{"compound": "Pd2CoNaSi2", "space_group": "Imm2", "method": "GGA-PBE", "largest local magnetic moment (spin contribution) [Bohr magnetons]": 0.000}
{"compound": "Si3C5", "space_group": "P-43m", "system": "-1.5% (001) biaxial strain", "method": "PBE+D3", "remark": "without LO-TO splitting", "highest phonon wavenumber at q = 0 (without LO–TO splitting) [cm⁻¹]": 923}
{"compound": "La", "space_group": "Fm-3m", "system": "at 8 GPa", "method": "PBEsol+D3(BJ)", "density of electronic states g(E) within roughly 0.2 eV on either side of the Fermi level [states/eV per atom]": 1.541, "mean Fermi velocity ⟨vF⟩ [10⁵ m/s]": 5.883}
{"compound": "SrSi2", "space_group": "Pnma", "method": "PET-MAD-S 1.6 (machine-learned potential)", "lowest ω_opt(Γ) (< 0 if imaginary) [cm⁻¹]": 61.72}
{"compound": "ReSeTe", "system": "2D sheet", "method": "DFT-LDA", "density of electronic states g(E) within roughly 0.2 eV on either side of the Fermi level [states/eV per atom]": 0.295}
{"compound": "Al3P2As", "space_group": "Imm2", "method": "r2SCAN meta-GGA", "incompressibility [GPa]": 85}
{"compound": "Co2RhNi", "space_group": "R-3m", "method": "MACE-MPA-0 (machine-learned potential)", "remark": "without LO-TO splitting", "highest phonon wavenumber at q = 0 (without LO–TO splitting) [cm⁻¹]": 247}
{"compound": "Sr3AsSb", "space_group": "Pm-3m", "method": "GW (G₀W₀@PBE)", "theoretical Eg (direct) [eV]": 0.639}